{"compound": "diffusion of the pair of substitutional W and a vacancy on Al sites along the Σ5 (310)[001] symmetric tilt grain boundary in CsCl-type RhAl", "method": "RPBE", "remark": "not checked against measurements; not relaxed in its magnetic state", "defect segregation energy with respect to bulk RhAl (negative = bound) [eV]": -1.09}